DFT results

Compound; Symmetry; Functional; Zn 3d PDOS at E_F (states/eV/Zn atom); Ge 4s PDOS at E_F (states/eV/Ge atom); Ge 4p PDOS at E_F (states/eV/Ge atom); Si 3p PDOS at E_F (states/eV/Si atom); P 3p PDOS at E_F (states/eV/P atom)
monoclinic ZnGe₁₃Si₁₇P; No. 6; r²SCAN; 0.048; 0.004; 0.076; 0.13; 0.26